DFT results

Q: What does HSE06-D3(BJ)//r²SCAN+rVV10 give for the etch step (*O)3Si(OH) + HF(g) + NH3(g) → (*O)3SiF + H2O(g) + NH3(g) (HF replacing OH, with NH3 as the proton's relay) on a-SiO2 with a free-OH surface coverage of 1.4 groups/nm² (four-coordinate Si site, Si-O = 1.62/1.63/1.65/1.66 Å in the initial state, 1.62 Å bond dissociates, 1.45 nm² periodic cell) (remark: not checked against measurements; one patch of a glass that a learned potential made; one site of one small amorphous model; the surface is metastable, as it has a lower form)?
A: The co-adsorption energy of both molecules before reaction (negative if bound) is -1.43 eV, the reaction energy (from the separated reactants to the separated products) is -0.36 eV, the reaction energy (from the separated reactants to the adsorbed products, before desorption) is -0.81 eV and the desorption energy of both gaseous products is 0.45 eV.

Task: estimate the r²SCAN ΔSCF on HSE06 geometries result for an In atom (bonded to 5 O at 2.08 to 2.21 Å and 1 N at 2.27 Å; bonded to the added N; 3.4 Å into the amorphous In2O3 from the interface) at an O vacancy with added N (charge +5; 1.6 Å into the amorphous In2O3 from the interface) in a stack of amorphous HfO2 on amorphous In2O3 (remark: atoms' shifts narrowly missed their lab check; one small model of the interface; includes a wider rearrangement of the stack; atoms move off their sites).
Answer: core-level In 3d binding-energy shift (relative to the same atom without the defect) 0.84 eV